PBE predicts that CuAu6(11-20) [R-3m] (4.4-Å-thick slab) has a specific surface energy of 0.99 J/m^2. r2SCAN predicts that Sc2O3(0001) [R-3c] (7.2-Å-thick slab) has a specific surface energy of 1.40 J/m^2. LDA gives zinc-blende HfC(110) (8.9-Å-thick slab) (remark: doubtful: it includes the strain energy of another functional's geometry) a specific surface energy of 2.33 J/m^2. Experimentally, HfC (phase not stated) has a mean surface energy of 1.825 J/m² (1773 K, multiphase equilibrium). AM05 gives SiSe2(110) [I-42d] (6.0-Å-thick slab) (remark: doubtful: it includes the strain energy of another functional's geometry) a specific surface energy of 0.46 J/m^2. PBEsol gives Al5Mo(10-10) [P6_322] (12.8-Å-thick slab) (remark: doubtful: it includes the strain energy of another functional's geometry) a specific surface energy of 2.10 J/m^2. WC gives NbW(100) [Cmmm] (11.2-Å-thick slab) (remark: doubtful: it includes the strain energy of another functional's geometry) a specific surface energy of 3.62 J/m^2. rSCAN gives C40 TaGe2(0001) (13.6-Å-thick slab) (remark: doubtful: it includes the strain energy of another functional's geometry) a specific surface energy of 1.87 J/m^2. LDA gives VSiC2(11-20) [R3m] (9.2-Å-thick slab) (remark: doubtful: it includes the strain energy of another functional's geometry) a specific surface energy of 2.47 J/m^2.